Simulation summary

compound; symmetry; functional; result
HfTiInC; P63mc, No. 186; r2SCAN; "centre of gravity of the occupied In 5p states with respect to the Fermi energy -2.67 eV; n(C 2p) per atom summed over filled states 3.3; centre of gravity of the occupied C 2p states with respect to the Fermi energy -3.53 eV"
Sr6Bi2AsI3; C2/m; r2SCAN+rVV10; "n(Bi 6s) per atom summed over filled states 1.8; occupied Bi 6s band center relative to the valence band maximum -9.29 eV; n(Bi 6p) per atom summed over filled states 5.0; occupied Bi 6p band center relative to the valence band maximum -0.62 eV; n(As 4s) per atom summed over filled states 1.8; occupied As 4s band center relative to the valence band maximum -9.08 eV"
AuSn2GeTe4; P2/m, No. 10; r2SCAN+rVV10; computed E_g 0.00 eV
CoPt6Zn5; Immm, No. 71; r2SCAN; "distance between the nearest platinum and zinc atoms 2.63 Å; distance between the nearest cobalt and platinum atoms 2.66 Å"
Ca11AlP9; Iba2, No. 45; r2SCAN; "hole effective mass along the a axis 0.36 mₑ; effective mass of holes in the c direction 0.57 mₑ; m_h* (∥ b) 1.2 mₑ"
CrNiAs; P-62m, No. 189; r2SCAN; "interband contribution to ε_2 at 3 eV 12; interband contribution to ε_2 at 5 eV 8.4"
CaTeO4; Pbcn, No. 60; r2SCAN; "bulk-to-shear modulus ratio 2.14; compressional wave velocity 5.76 km s⁻¹; shear sound velocity 3.09 km s⁻¹; average sound velocity 3.45 km s⁻¹; Debye temperature T_D 428 K; glass limit of κ_lat 1.2 W m-1 K-1"
Au8Sn3Bi3; C2/m; r2SCAN; "ω_p 4.58 eV; root-mean-square Fermi velocity 7.03 ×10⁵ m/s; electrical resistivity times electron MFP 17.8 ×10⁻¹⁶ Ω m²; minimum unscreened plasma frequency 3.07 eV; largest intraband plasma frequency 5.34 eV; resistivity–mean free path product along the best axis 14.2 ×10⁻¹⁶ Ω m²"